Calculated properties

Mg3Te2S [Cc] (at 0.5 GPa) was studied in vdW-DF3-opt2, where its calculated bandgap equals 2.27 eV. Within SG4, Cs₂SeF₂Cl₄ [I4/mmm, no. 139] (+2.25% strain applied along the [110] axis) is found to have a calculated bandgap of 2.67 eV.